Computed values

Formula	Space group	System	Theory	Remark	Result
adsorbate-free Ru(0001)	-	C atom (bonded to H and 2 C, and to Ru of the surface; one of 3 alike) of intact adsorbed aniline, at a coverage of 0.99/nm²	r2SCAN on r2SCAN+rVV10 geometries	-	Bader effective charge of carbon in the ground state 0.00 e; q_Bader(C) with the core hole (hole charge included) -1.23 e; Bader electrons gained by the adsorbate upon core-hole creation (overestimates the charge transfer) 0.85; peak-to-peak variation of the initial-state carbon 1s shift among like atoms 0.16 eV
adsorbate-free Mo(110)	-	C atom (in C10H14CuO4; bonded to O and 2 C, and to 2 Mo of the surface) of the adsorbed product of the step Cu(acac)2 → Cu(acac)* + acac*, at a coverage of 0.89/nm²	r2SCAN on r2SCAN+rVV10 geometries	the product may have lower forms	Bader effective charge of carbon in the ground state 0.18 e; q_Bader(C) with the core hole (hole charge included) -0.60 e; Bader electrons gained by the adsorbate upon core-hole creation (overestimates the charge transfer) 0.80
dried a-SiO2 slab with a free OH coverage of 1.4 nm⁻² and strained Si exposed at the surface	-	C atom (in C4H12NSi; bonded to 3 H and C; one of 2 alike) of reacted SiH2(NEt2)2 (split into C4H12NSi (on O) and C4H10N (on Si)), at a coverage of 0.69/nm²	r2SCAN on r2SCAN+rVV10 geometries	one small patch, and a learned potential made the glass; the surface is metastable, as it has a lower form; other products may be lower	Bader effective charge of carbon in the ground state 0.00 e; q_Bader(C) with the core hole (hole charge included) -1.12 e; Bader electrons gained by the adsorbate upon core-hole creation (overestimates the charge transfer) 0.07; peak-to-peak variation of the initial-state carbon 1s shift among like atoms 0.07 eV
amorphous Al2O3 bearing 7.2 OH groups per square nanometer	-	C atom (bonded to 3 H and N; one of 2 alike) of intact adsorbed HNMe2, at a coverage of 0.90/nm²	r2SCAN on r2SCAN+rVV10 geometries	one small patch, and a learned potential made the glass; the surface is metastable, as it has a lower form	Bader effective charge of carbon in the ground state 0.24 e; q_Bader(C) with the core hole (hole charge included) -0.80 e; Bader electrons gained by the adsorbate upon core-hole creation (overestimates the charge transfer) 0.09; peak-to-peak variation of the initial-state carbon 1s shift among like atoms 0.06 eV
clean Si(100)-p(2×2) surface with asymmetric dimers	-	C atom (in C4F6, which has no bond to the surface; bonded to 2 F and 2 C; one of 2 alike) of reacted octafluorocyclobutane (split into C4F6 (with no bond to the surface) and 2 × F (on Si)), at a coverage of 0.85/nm²	r2SCAN on r2SCAN+rVV10 geometries	other products may be lower	Bader effective charge of carbon in the ground state 1.32 e; q_Bader(C) with the core hole (hole charge included) 0.32 e; Bader electrons gained by the adsorbate upon core-hole creation (overestimates the charge transfer) 0.09; peak-to-peak variation of the initial-state carbon 1s shift among like atoms 0.09 eV
adsorbate-free Ir(111)	-	C atom (in C14H17Ru; bonded to 3 C and Ru; one of 2 alike) of the adsorbed product of the step Ru(EtCp)2 → C14H17Ru* + H* (Ru(EtCp)2 dissociates at a C-H bond of an ethyl's CH3), at a coverage of 0.98/nm²	r2SCAN on r2SCAN+rVV10 geometries	the product may have lower forms	Bader effective charge of carbon in the ground state -0.07 e; q_Bader(C) with the core hole (hole charge included) -1.19 e; Bader electrons gained by the adsorbate upon core-hole creation (overestimates the charge transfer) 0.64
hydroxylated monoclinic HfO2(-111), with 2.3 terminal OH and 2.3 bridging OH per nm²	-	C atom (in C5H6HfO; bonded to H, 2 C and Hf; one of 5 alike) of the adsorbed product of the step (O)2Hf(C5H5)(NMe2)* + H2O → (O)2Hf(C5H5)(OH)* + HNMe2 (earlier: HfCp(NMe2)3 binds at O-H and loses NMe2 as HNMe2, then the grafted group loses NMe2 as HNMe2 to another O-H), coverage 0.76 per nm²	r2SCAN on r2SCAN+rVV10 geometries	the product may have lower forms	Bader effective charge of carbon in the ground state -0.17 e; q_Bader(C) with the core hole (hole charge included) -1.26 e; Bader electrons gained by the adsorbate upon core-hole creation (overestimates the charge transfer) 0.20; peak-to-peak variation of the initial-state carbon 1s shift among like atoms 0.05 eV
HfZrO4	Pc	fluorine-for-oxygen substitution paired with a carbon-for-oxygen substitution, polar orthorhombic phase, Hf and Zr in alternate (001) planes, charge +1, on the O site with 2 Zr at 2.04 to 2.16 Å and 1 Hf at 2.13 Å and the O site with 2 Hf at 2.04 to 2.13 Å and 1 Zr at 2.17 Å, atom: C with 1 O at 1.60 Å, 2 Zr at 2.15 to 2.17 Å and 2 Hf at 2.28 to 2.77 Å, part of the defect	r²SCAN	-	ground-state partial charge on carbon from Bader analysis -1.02 e